Simulation summary

RPBE against the same mixture relaxed again run on Ti₉C₄ (space group P31m), compare: mixture finished: energy in RPBE above the mixture of its competing phases = 48 meV per atom